Simulation summary

LDA gives MnFePtNi [P4mm] (at 12 GPa) (remark: not the ground state; doubtful: the cell's symmetry or starting geometry may have kept it from a lower structure) a N(E) within ~0.2 eV of EF of 1.286 states/eV per atom, a mean magnitude of the group velocity on the Fermi surface of 2.229 10⁵ m/s, a spin polarization near EF of 11.71 % and a maximum local spin moment of 1.988 μ_B.
r²SCAN gives V4N [Pm-3m] a N(E) within ~0.2 eV of EF of 1.151 states/eV per atom.
r²SCAN predicts that TiRh2Al5 [Cm] (uniaxial [001] strain of +0.8%) has a N(E) within ~0.2 eV of EF of 0.481 states/eV per atom, a strain energy Es of 0.495 meV per atom and a uniaxial tensile stress (negative in compression) of 1.284 GPa.
LDA gives TiPtGe [P4/nmm] a N(E) within ~0.2 eV of EF of 0.303 states/eV per atom.
LDA predicts that AlAsS2 [P2/c] has a N(E) within ~0.2 eV of EF of 0.166 states/eV per atom.
LDA+SOC gives TiIrNi2Ge2 [P4mm] a N(E) within ~0.2 eV of EF of 1.026 states/eV per atom.
r²SCAN predicts that NiRu7 [P-6m2] has a N(E) within ~0.2 eV of EF of 1.088 states/eV per atom.
vdW-DF-C09 gives ZrPdAuIn [F-43m] (biaxially strained by +1% in the (111) plane) a N(E) within ~0.2 eV of EF of 0.447 states/eV per atom and a mean magnitude of the group velocity on the Fermi surface of 5.729 10⁵ m/s.
SCAN gives Mo4RhPt [F-43m] a N(E) within ~0.2 eV of EF of 0.779 states/eV per atom.
GGA-PBEsol predicts that Ti6Sn2As [P-62m] has a N(E) within ~0.2 eV of EF of 0.703 states/eV per atom, a G_Hill of 48.66 GPa, a Hill-averaged Young's modulus of 129.5 GPa, a single-crystal elastic constant C11 of 198.3 GPa, a single-crystal elastic constant C12 of 88.56 GPa and a single-crystal elastic constant C13 of 112.5 GPa.
r²SCAN predicts that Fe2CoPt2Ni [P4mm] has a N(E) within ~0.2 eV of EF of 0.832 states/eV per atom, a spin polarization near EF of -66.44 %, a G_Hill of 89.20 GPa, a Hill-averaged Young's modulus of 234.2 GPa, a single-crystal elastic constant C11 of 376.2 GPa and a single-crystal elastic constant C12 of 89.72 GPa.
OFR2 gives Sc3VRu4 [R-3m] (biaxially strained by -0.75% in the (0001) plane) a N(E) within ~0.2 eV of EF of 0.580 states/eV per atom.